Crystal, System, Method, Remark, Segregation energy from substitutional solution in bulk rhodium (negative when the solute is bound) [eV]
Zr at the Rh Σ3 (111)[1-10] symmetric tilt GB (fcc), "on an Rh site in the boundary plane, one solute per 0.75 nm²", r2SCAN, this method missed its lab check, 0.00